Calculated properties

Within rev-vdW-DF2, ordered In0.5Ga0.5ClBr (No. 12) is found to have an enthalpy of formation of -1.00 eV atom⁻¹.

Within AM05, ThPt (Cmcm) is found to have an enthalpy of formation of -1.14 eV atom⁻¹.

Within DFT-LDA, ZrMoS4 (P2/m) (remark: doubtful: it includes the strain energy of another functional's geometry) is found to have an enthalpy of formation of -1.12 eV atom⁻¹.

Within RPBE, Ge4WSiO8 (P2/m) (remark: doubtful: it includes the strain energy of another functional's geometry) is found to have an enthalpy of formation of -1.33 eV atom⁻¹.